With PBEsol on HSE06 geometries, we obtain for Ga on Zr's site next to a vacancy of O in monoclinic ZrO2 (P21/c) (charge -2, spin 1/2, on the O site with 3 Zr at a mean 2.09 Å, about C1 symmetry, nucleus: Zr with 7 O at 2.09 to 2.27 Å, 3.36 Å from the atom with the most spin) (remark: hardly checked against measurements for such a metal; much of the isotropic part may be the PAW potential's error; the isotropic part is numerically unsure by about 3 MHz; the orbital term is left out, and may be large; the isotropic part lacks core polarization) a ⁹¹Zr Fermi contact term A_iso of 11.5 MHz.